Co5Fe6Ni (Pmmm, No. 47) (+1.6% axial strain in the [010] direction) was studied in MACE-MPA-0 (machine-learned potential), where its atomic volume equals 11.7 Å³ per atom.
YGaN2 (R-3m) was studied in PBEsol, where its m_h* (harmonic average over directions) equals 0.672 m_0.
Br2I2InLi (P2/m, No. 10) (+1% isotropic strain within the (100) plane) was studied in PBE+D3(BJ), where its maximum first-shell I–neighbour separation r_max equals 2.957 Å and its perpendicular strain ε_⊥ along the (100) normal equals -0.547 %.
Within GFN1-xTB (tight binding), In3Al2P5 (Imm2) is found to have a lowest Γ-point phonon frequency excluding acoustic modes (imaginary reported as negative) of 50.07 cm⁻¹.